HSE06@PBE gives ordered Hf0.25Zr0.75O2 [P1] (ε_biax = +0.75% in the (001) plane) a calculated VBM–CBM gap of 5.82 eV. PBE0 predicts that C8H10O4 [P21] has a calculated VBM–CBM gap of 7.47 eV. r2SCAN predicts that LuPdSn2 [P4/nmm] has a calculated VBM–CBM gap of 0.00 eV. GW (G₀W₀@r2SCAN) gives rock-salt YN [Fm-3m] (+1.6% biaxial strain in the (110) plane) a calculated VBM–CBM gap of 0.77 eV. Measurements on unstrained YN (Fm-3m) find a band gap of 1.5 eV. HSE06 predicts that Mg2AgF5 [Cmcm] has a calculated VBM–CBM gap of 4.33 eV. HSE06 gives ordered Hf0.5Ti0.5As0.5Sb0.5 [P3m1] (P3m1 site ordering, fraction of unlike pairs = 12%) a calculated VBM–CBM gap of 0.00 eV. CAM-B3LYP gives ScIn2BN4 [R3m] a calculated VBM–CBM gap of 4.78 eV. WC predicts that Pd3Ga [Pm-3m] has a calculated VBM–CBM gap of 0.00 eV.